DFT (r2SCAN) gives a 2D sheet of ordered WSe0.5Te1.5 (No. 10) (2 layers) an electron effective mass of 0.49 m_e.

DFT (r2SCAN) gives the (11-20) surface of ScMoC2 (P63/mmc) (6.2 Å film) an average distance from each atom to its closest neighbor of 1.969 Å, a film thickness t from the outermost nuclear positions of 4.668 Å and a min. internuclear distance of 1.489 Å.

SevenNet-l3i5 (machine-learned potential) gives a neutral F interstitial defect in LaBaNO (No. 26) (32-atom cell, from the pure elements) (remark: doubtful: it relaxed to a cell whose proportions differ from the given one's by over 8%) an E_f of -4.54 eV.

SevenNet-l3i5 (machine-learned potential) predicts that stannite HgCu2GeTe4 (remark: without LO-TO splitting) has a top zone-centre optical mode of 210 cm⁻¹.